Ir2Cu3 (No. 166), (10-11) facet, slab thickness = 4.6 Å | DFT (LDA) | N(E) within ~0.2 eV of E_F 1.067 states/eV per atom
Ir2Rh (P-3m1), (0001) surface, 13.2 Å film | vdW-DF | N(E) within ~0.2 eV of E_F 1.413 states/eV per atom
LaRu2NiGa4 (No. 166) | DFT-HSE06 | N(E) within ~0.2 eV of E_F 0.418 states/eV per atom
MoIr3Al2 (No. 123), (110) facet, slab thickness = 6.1 Å | DFT-HSE06 | N(E) within ~0.2 eV of E_F 0.453 states/eV per atom